Calculated properties

Calculations on the (110) surface of Zr3Fe2Ir (P4/mmm) (6.8 Å film) with r²SCAN yield a net magnetic moment μ of 0.44 μB per atom.